Formula & Space group & System & Method & Remark & Result \\
\hline
Rh(hfac)(CO)2 adsorbed on Rh(111) precovered with 10.2 Si per nm² & - & 1.57 nm² cell, hfac: hexafluoroacetylacetonate & optB88-vdW//rev-vdW-DF2 & the same calculation in rev-vdW-DF2 missed its lab check on clean surfaces; the surface itself rearranges & adsorption energy ΔE_ads (exothermic negative) -3.15 eV \\
the reaction AlO* → Al* + O* on Al/Ru-terminated RuAl(110) & - & - & r2SCAN+rVV10//rev-vdW-DF2 & the same calculation in rev-vdW-DF2 missed its lab check; the slab's lower magnetic state isn't used & forward activation barrier from the adsorbed reactant 0.21 eV \\
HfC & Fm-3m & Cl trapped at a vacancy of C, Cl next to 6 Hf, including the vacancy's formation, Cl taken from HCl with release of H2, removed C referred to the pure element & r2SCAN+rVV10 on rescaled r2SCAN geometries & not checked against measurements & heat of solution without zero-point correction 1.13 eV; ΔE_sol (with r2SCAN ZPE correction) 1.14 eV \\
shorted TiN/PbZr0.5Ti0.5O3/TiN ferroelectric capacitor (tetragonal P4mm film, all layers (001)-oriented) & - & 16 cation planes thick, ending in (Zr,Ti)O2 below and PbO above, ordered alloy, rock-salt TiN strained to fit the film, abrupt single-domain model & PBEsol on r2SCAN+rVV10 geometries & not checked against measurements; the electrode is strained by up to 5.5%; sensitive to spin; a band edge may be pinned at the Fermi level; carriers spilled into the film in r2SCAN+rVV10, so barriers and fields reflect a pinned band edge, not the interface; electrons in the film probably pin an interface's barrier; such voltages were far off in lab checks, mostly with the wrong sign & built-in voltage Vbi (top minus bottom electron barrier, D = 0) 0.17 V \\
polar orthorhombic (Pca21) HfO2 with Al on 12.5% of the cation sites and compensating vacancies on 3.12% of the O sites & - & clamped to the polar phase's (001) plane at 0% biaxial strain, in its own lowest orientation, one quasi-random Hf28Al4O62 cell & DFT (LDA) & not checked against measurements; a more distorted form of the stress-free polar phase is lower & energy relative to the polar o-phase (Pca2_1) film 0.0 meV per formula unit \\
surface reaction H2O* + O* → 2 OH* on an Mo(110) slab precovered with 8.0 O adatoms per nm² & - & 1.12 nm² of surface per periodic cell & harmonic transition-state theory on r2SCAN+rVV10//rev-vdW-DF2 & the same calculation in rev-vdW-DF2 missed its lab check on clean surfaces' barriers; the layer rearranges into a higher form than its reference, and a lower one may exist & log10 of the forward rate constant in s⁻¹ at 200 °C, per site at unit coverages 8.9; log10 of the forward rate constant in s⁻¹ at 300 °C, per site at unit coverages 9.6; log10 of the forward rate constant in s⁻¹ at 400 °C, per site at unit coverages 10.0; log10 kb (s⁻¹ per site, unit coverages) at 300 °C 6.7 \\
the aqueous cleavage of the Si-N bond of Si(NH2)(OH)2-NHSiH3 (a cluster model of silicon nitride) by water (helped by NH3) & - & 3 further explicit waters, etchant at 1 mol/L, associative path & LC-ωPBE-D3(BJ)/SMD//B3LYP-D4 & this method missed its lab check; ωB97M-V's Si-N barriers are far below those from measured etch rates & ΔG‡(25 °C, largest rise from reactants or any earlier minimum) 48.3 kJ mol⁻¹; log10 of the Eyring rate constant per bond (s⁻¹) at 25 °C and 1 M etchant 4.3 \\
gallium nitride (GaN) & - & P_N–Li_Ga, charge +1, spin 1/2, about C1 symmetry, nucleus: Li with 3 N at 1.88 to 2.00 Å, 1 P at 2.28 Å and 3 Ga at 2.49 to 2.72 Å, part of the defect, 2.28 Å from the atom with the most spin & DFT-HSE06 & this charge is never the stable one & ⁷Li Fermi contact coupling A_iso 6.96 MHz; ⁷Li dipolar hyperfine coupling T (A∥ = a_iso + 2T) 1.16 MHz; e²qQ/h for ⁷Li -0.42 MHz; EFG asymmetry parameter η 0.88; N↑ − N↓ in the atom's Voronoi cell 0.019 electrons; atomic s spin population ρs (PAW sphere) 0.001 electrons \\
Nb ad-cluster of 5 atoms on Pt(111) & - & most stable configuration found, no reaction with the surface & DFT-PBEsol & the same calculation in r2SCAN+rVV10 missed its lab check; the program warned about an electronic state & per-atom atomization energy of the supported cluster, to free atoms and the bare surface 7.33 eV \\
isolated Cu adatom at the A step of stepped Pd(111) (square microfacet) & - & - & transition-state theory on r2SCAN+rVV10 with PBEsol's prefactor & this method missed its lab check on barriers; the slab's magnetism may be an artefact & hopping rate per path for step descent at 25 °C 1300 s⁻¹; hopping rate per path for step descent at 100 °C 94000 s⁻¹; hopping rate per path for step descent at 250 °C 1.3e+07 s⁻¹; hopping rate per path for step descent at 400 °C 1.9e+08 s⁻¹ \\
the gas-phase dissociative electron attachment e⁻ + Nb(tBu)F4 → Nb(tBu)F3⁻ + F & - & - & r2SCAN-D4//ωB97X-D3(BJ) & not checked against measurements; a ground state's spin is unsure & thermodynamic threshold energy at 0 K 4.76 eV \\
ScAl7N8 & Cm & vanadium (V, which isn't a vacancy) on Al's site, an ordered alloy, on the 2a site with 4 N neighbours at a mean 1.91 Å, with the pure elements as reservoirs & DFT-HSE06 & a hybrid suits this metal reservoir poorly; not checked against measurements & energy of defect formation with the Fermi level at the gap centre 1.05 eV; favored charge state for the Fermi level at the gap center 0.00 e; formation energy E_f of the defect with charge +2 for a Fermi level at the top of the valence band -2.85 eV; formation energy E_f of the defect with charge +1 for a Fermi level at the top of the valence band -1.41 eV; formation energy E_f of the defect with charge 0 for a Fermi level at the top of the valence band 1.05 eV; formation energy E_f of the defect with charge -1 for a Fermi level at the top of the valence band 5.32 eV \\
free-standing (101) slab of tetragonal (P42/nmc) HfO2 with 6 cation layers & - & indices referred to a 3.6 × 3.6 × 5.2 Å cell, clean surfaces, 2 Lu substituting for Hf and 1 O vacancy per 45 Å² surface cell, dopants in the top cation layer & r2SCAN+rVV10 & not checked against measurements; the doped film is only metastable & mean Δ bond vector, doped vs undoped, in cation layer 1 from the dopant-side face 0.41 Å; mean Δ bond vector, doped vs undoped, in cation layer 2 from the dopant-side face 0.42 Å; mean Δ bond vector, doped vs undoped, in cation layer 3 from the dopant-side face 0.11 Å; mean Δ bond vector, doped vs undoped, in cation layer 4 from the dopant-side face 0.04 Å; mean Δ bond vector, doped vs undoped, in cation layer 5 from the dopant-side face 0.02 Å; mean Δ bond vector, doped vs undoped, in cation layer 6 from the dopant-side face 0.02 Å \\
amorphous 2:3:1 indium-gallium-zinc oxide & - & O atom (of a hydroxyl; neighbours In at 2.14 Å (which has 5 O), In at 2.37 Å (6 O), In at 2.43 Å (5 O); H at 0.986 Å; 0.99 Å from the defect) at interstitial H (charge +1; as a hydroxyl; nearest metals In at 2.5 Å, In at 2.6 Å, In at 2.8 Å, In at 2.9 Å and Ga at 3.1 Å) & HSE06 on r2SCAN geometries & such values missed their lab check; a learned potential made the glass & ¹⁷O QCC (C_Q) -4.77 MHz; EFG asymmetry parameter η 0.46 \\
amorphous InGaZnO4 with 6.9 OH/nm² & - & band of the In-O stretch of O bonded to Al, Ga and In (mixed with the bend of OH bonded to Al and In; one mode per cell) at the reacting site before the step O-H* + O-AlMe2* → (O)2AlMe* + CH4 (earlier: AlMe3 monomer binds at O-H and loses Me as CH4), cell covering 1.2 square nanometres & rev-vdW-DF2 & not checked against measurements; one small patch, and a learned potential made the glass; less sure, as it couples to atoms that were held & per-cell infrared absorption intensity for light polarized normal to the surface 0.4 km/mol \\
ZrSiO4 & I41/amd & N on O's site next to P on Si's site, charge +1, spin 1/2, about Cs symmetry, nucleus: Zr with 7 O at 2.12 to 2.42 Å and 1 N at 2.33 Å, 2.33 Å from the atom with the most spin & PBEsol on HSE06 geometries & - & quadrupolar coupling constant of ⁹¹Zr -32.1 MHz; N↑ − N↓ in the atom's Voronoi cell -0.011 electrons \\
amorphous 3:1:1 indium-gallium-zinc oxide & - & O vacancy holding one H (charge 0; as H on metal; the missing O was bonded to 1 In and 3 Zn; nearest metals Zn at 2.0 Å, Zn at 2.0 Å, In at 2.2 Å, Zn at 2.8 Å and In at 3.0 Å) & DFT-HSE06 & not checked against measurements; a learned potential made the glass; it may ionize in a larger cell & excess energy over the mean of the next higher and next lower charge states (positive means never the ground state) 1.05 eV \\
O_i defect in amorphous In-Ga-Zn oxide, cation ratio In:Ga:Zn = 1:4:1 & - & mean value over the sites & DFT-r2SCAN & a learned potential made the glass; not checked against measurements; it may sooner change its charge at most sites; a lower hop is often missed & lowest single-hop barrier (charge 0, the O-O bond passes to another pair of O) 1.04 eV \\
iridium (Ir) & Fm-3m & brittle cleavage on a (111) plane containing an interstitial oxygen layer, Γ_O = 3.91 nm⁻² (1 per 4 primitive 2D cells), cell charge q = 0, cleaved between atomic planes spaced by 2.22 Å & DFT-r2SCAN & not checked against measurements & E_seg per O atom (bulk → relaxed cleavage surface, negative values weaken cohesion) -4.09 eV; relaxed (W_sep − W_sep,pure)/W_sep,pure -50.9 %; relaxed W_sep (total for the two surfaces) 2.48 J/m^2 \\
homogeneous gas-phase abstraction Rh(η5-C5H4Et)(CO)2 + CH3 → Rh(cyclo[C(CHCH3)CHCHCHCH])(CO)2 + CH4 & - & - & PW6B95-D3(BJ)//ωB97X-D3(BJ) & the same calculation in ωB97M-V missed its lab check on activation energies & activation enthalpy ΔH‡ at 298 K for the doublet pathway from isolated reactants 25.3 kJ mol⁻¹ \\
hafnium oxide (HfO2) & Pca2_1 & Si_Hf–Mg_Hf, charge -3, C1 symmetry, local vibrational mode: the highest of 2, mainly a stretch of O-Si & PBEsol at r2SCAN's lattice & its lab check passed, but had no case like this & harmonic frequency 787 cm^-1 \\
silicon (Si) & Fd-3m & zirconium interstitial at the 90° Shockley partial, Burgers vector 1/6⟨112⟩, line along ⟨110⟩, glide plane (111), core structure: glide set, with the single-period reconstruction, one defect per 15.4 Å of line & HSE06 on r2SCAN geometries & not checked against measurements & (+1/0) transition level above the bulk valence band maximum for the defect in bulk material 0.95 eV; (0/-1) transition level above the bulk valence band maximum for the defect in bulk material 1.07 eV \\
Gd-doped polar orthorhombic HfO2 (Pca2₁) with Gd on 6.25% of cation sites and charge-compensating vacancies on 1.56% of O sites & - & (001) epitaxial film, biaxial strain of +3%, alloy modelled by one Hf30Gd2O63 SQS, spatially uniform switching via a tetragonal structure & DFT (LDA) & not checked against measurements & energy of the polarization-reversed state with respect to the starting state, for a fixed dopant arrangement 18.0 meV per formula unit; Psp (half the switching charge along c) 42.4 μC/cm² \\
Ge in place of one Ti atom 4.5 Å below the Ti(0001) surface & - & - & BEEF-vdW on rescaled rev-vdW-DF2 geometries & the same calculation in rev-vdW-DF2 missed its lab check on pure metals; magnetic, but relaxed without spin & substitution energy of Ge for Ti relative to bulk Ge and bulk Ti -1.44 eV \\